interstitial C near the interface of SiO$_{2}$ with the polar 4H-SiC faces, (0001) and (000-1), 6.1 Å into the 4H-SiC from interface 2, the C face, (000-1), of 4H-SiC against SiO2, bonded to 1 C + 2 Si at charge +2, bonded to 4 Si at charge -2; HSE06 hybrid DFT (remark: one site in one model; the defect moves or rebonds away from this site); net spin magnetic moment in charge state -1: 1 Bohr magnetons; C–Si bond length, the shortest bond of the C atom, in charge state -1: 1.843 Å; intrinsic atomic orbital (IAO) partial charge of C in charge state -1: -1.05 e; Hirshfeld spin population of the most spin-polarized atom, C, charge state -1: 0.41 Bohr magnetons